NO2(100) slab (space group #11) / r2SCAN+rVV10 / ionisation energy 6.47 eV
copper nickel oxide CuNiO2 (space group #67), (201) surface / r2SCAN+U / ionisation energy 4.78 eV